DFT results

* gas-phase dissociative ionization e⁻ + n-C4F9 → C2F5 + C2F4⁺ + 2 e⁻, parent molecule: nonafluorobutyl radical: ωB97M-V//ωB97X-D3(BJ) (remark: not checked against measurements) thermochemical threshold energy at 0 K 11.34 eV
* gas-phase dissociative electron attachment e⁻ + GeCl3(OEt) → GeCl3⁻ + OEt: ωB97M-V//ωB97X-D3(BJ) (remark: not checked against measurements; a structure keeps a stray imaginary mode) thermochemical threshold energy at 0 K -0.30 eV
* the gas-phase dissociative electron attachment e⁻ + SiF(OH)3 → SiF(OH)2 + OH⁻: PBE0-D3(BJ)//ωB97X-D3(BJ) (remark: not checked against measurements) thermochemical threshold energy at 0 K 4.06 eV
* gas-phase dissociative electron attachment e⁻ + dmap → (CH3)2NCH2C(O)CH3 + H⁻, parent molecule: 1-dimethylamino-2-propoxyl radical: ωB97M-V//ωB97X-D3(BJ) (remark: not checked against measurements) thermochemical threshold energy at 0 K -0.16 eV
* the gas-phase dissociative ionization e⁻ + RhCp(C4H6) → RhCp⁺ + 1,3-C4H6 + 2 e⁻, ligand: butadiene: ωB97M-V//ωB97X-D3(BJ) (remark: not checked against measurements) thermochemical threshold energy at 0 K 9.62 eV
* Cl⁻ production by DEA to gas-phase GaCl(NH$_{2}$) with Ga(NH$_{2}$) as the neutral fragment: r2SCAN-D4//ωB97X-D3(BJ) (remark: not checked against measurements) thermochemical threshold energy at 0 K -0.93 eV
* H⁻ production by DEA to gas-phase CHClBr$_{2}$ with CClBr$_{2}$ as the neutral fragment: PBE0-D3(BJ)//ωB97X-D3(BJ) (remark: not checked against measurements) thermochemical threshold energy at 0 K 3.18 eV
* the gas-phase dissociative ionization e⁻ + GeCl2(NCMe) → GeCl2 + MeCN⁺ + 2 e⁻, NCMe: acetonitrile: B2GP-PLYP-D3(BJ)//ωB97X-D3(BJ) (remark: not checked against measurements) thermochemical threshold energy at 0 K 12.57 eV
* the gas-phase dissociative electron attachment e⁻ + SnH2(CF3) → SnH(CF3) + H⁻: PBE0-D3(BJ)//ωB97X-D3(BJ) (remark: not checked against measurements) thermochemical threshold energy at 0 K 1.31 eV
* dissociative attachment of a free electron to GaHCl$_{2}$ (gas phase, products GaCl$_{2}$⁻ and H): B2GP-PLYP-D3(BJ)//ωB97X-D3(BJ) (remark: not checked against measurements) thermochemical threshold energy at 0 K 0.18 eV
* process e⁻ + SnCl$_{3}$(OCH$_{2}$CF$_{3}$) → SnCl$_{3}$ + OCH$_{2}$CF$_{3}$⁻ (dissociative attachment, gas phase): PBE0-D3(BJ)//ωB97X-D3(BJ) (remark: not checked against measurements) thermochemical threshold energy at 0 K 0.59 eV
* the gas-phase dissociative ionization e⁻ + SbH2(NCO) → SbH(NCO) + H⁺ + 2 e⁻: r2SCAN-D4//ωB97X-D3(BJ) (remark: not checked against measurements) thermochemical threshold energy at 0 K 16.22 eV
* the gas-phase dissociative ionization e⁻ + WO2(NH2) → WO2 + NH2⁺ + 2 e⁻: CCSD(T)//ωB97X-D3(BJ) (remark: not checked against measurements) thermochemical threshold energy at 0 K 15.67 eV
* the gas-phase dissociative ionization e⁻ + AlH3(NEtMe2) → AlH2(NEtMe2) + H⁺ + 2 e⁻: ωB97M-V//ωB97X-D3(BJ) (remark: not checked against measurements) thermochemical threshold energy at 0 K 17.31 eV
* the gas-phase dissociative electron attachment e⁻ + Si(tBu)Cl3 → SiCl3⁻ + tBu: r2SCAN-D4//ωB97X-D3(BJ) (remark: not checked against measurements) thermochemical threshold energy at 0 K 0.54 eV
* gas-phase ion-pair formation e⁻ + Ir(EtCp)(CO) → Ir(CO)⁺ + EtCp⁻ + e⁻: PBE0-D3(BJ)//ωB97X-D3(BJ) (remark: not checked against measurements; a ground state's spin is unsure) thermochemical threshold energy at 0 K 10.20 eV
* gas-phase dissociative electron attachment e⁻ + MoO2EtCl → MoO2Cl⁻ + C2H5: PBE0-D3(BJ)//ωB97X-D3(BJ) (remark: not checked against measurements; a ground state's spin is unsure) thermochemical threshold energy at 0 K 0.34 eV
* gas-phase dissociative electron attachment e⁻ + GaH(NEtMe) → GaH + NEtMe⁻: B2GP-PLYP-D3(BJ)//ωB97X-D3(BJ) (remark: not checked against measurements) thermochemical threshold energy at 0 K 1.14 eV
* the gas-phase dissociative electron attachment e⁻ + SeHCl → SeCl⁻ + H: B2GP-PLYP-D3(BJ)//ωB97X-D3(BJ) (remark: not checked against measurements) thermochemical threshold energy at 0 K 0.53 eV
* the gas-phase ion-pair formation e⁻ + WO2I → WOI⁺ + O⁻ + e⁻: PBE0-D3(BJ)//ωB97X-D3(BJ) (remark: not checked against measurements) thermochemical threshold energy at 0 K 13.74 eV
* gas-phase dissociative electron attachment e⁻ + Pt(CO)2(NCMe) → Pt(CO)2⁻ + MeCN, NCMe: acetonitrile: r2SCAN-D4//ωB97X-D3(BJ) (remark: not checked against measurements) thermochemical threshold energy at 0 K -0.65 eV
* dissociative attachment of a free electron to SeF$_{2}$ (gas phase, products SeF⁻ and F): PBE0-D3(BJ)//ωB97X-D3(BJ) (remark: not checked against measurements) thermochemical threshold energy at 0 K 1.30 eV
* gas-phase dissociative electron attachment e⁻ + W(tBu)Cl5 → WCl5 + tBu⁻: ωB97M-V//ωB97X-D3(BJ) (remark: not checked against measurements) thermochemical threshold energy at 0 K 0.60 eV
* gas-phase dissociative ionization e⁻ + PhOMe → C7H7O⁺ (SMILES [CH2]Oc1ccccc1) + H + 2 e⁻, parent molecule: anisole: ωB97M-V//ωB97X-D3(BJ) thermochemical threshold energy at 0 K 10.98 eV
* gas-phase reaction e + SeI$_{2}$ → SeI + I⁺ + 2e: CCSD(T)//ωB97X-D3(BJ) (remark: not checked against measurements) thermochemical threshold energy at 0 K 11.71 eV
* gas-phase dissociative ionization e⁻ + Hf(NMe2)3(OMe) → Hf(NMe2)3 + OCH3⁺ (rearranged) + 2 e⁻: ωB97M-V//ωB97X-D3(BJ) (remark: not checked against measurements) thermochemical threshold energy at 0 K 12.47 eV
* the gas-phase dissociative ionization e⁻ + MeCN → CH2CN + H⁺ + 2 e⁻, parent molecule: acetonitrile: ωB97M-V//ωB97X-D3(BJ) thermochemical threshold energy at 0 K 17.53 eV
* gas-phase dissociative electron attachment e⁻ + Pd(allyl)H → PdH⁻ + allyl: PBE0-D3(BJ)//ωB97X-D3(BJ) (remark: not checked against measurements) thermochemical threshold energy at 0 K 0.91 eV
* gas-phase dissociative electron attachment e⁻ + Sn(allyl)2 → Sn(allyl) + allyl⁻: PBE0-D3(BJ)//ωB97X-D3(BJ) (remark: not checked against measurements) thermochemical threshold energy at 0 K 1.31 eV
* reaction SO$_{2}$Cl(g) + e⁻ → SO$_{2}$⁺(g) + Cl⁻(g) + e⁻: r2SCAN-D4//ωB97X-D3(BJ) (remark: not checked against measurements) thermochemical threshold energy at 0 K 9.33 eV
* reaction SnCl$_{3}$(O$_{2}$CH)(g) + e⁻ → SnCl$_{2}$(O$_{2}$CH)⁺(g) + Cl(g) + 2e⁻: r2SCAN-D4//ωB97X-D3(BJ) (remark: not checked against measurements) thermochemical threshold energy at 0 K 11.47 eV
* reaction GeHBr$_{3}$(g) + e⁻ → GeBr$_{3}$⁺(g) + H⁻(g) + e⁻: ωB97M-V//ωB97X-D3(BJ) (remark: not checked against measurements) thermochemical threshold energy at 0 K 10.49 eV